Crystal  Symmetry  Case  Method  ΔE_sub [eV]
triclinic Sn2Ge2SSe7  P1  Al incorporated on the Ge sublattice (AlGe) (next to 6 Se), sublattice concentration 1/4  MACE-MPA-0+D3(BJ) (machine-learned potential)  -1.34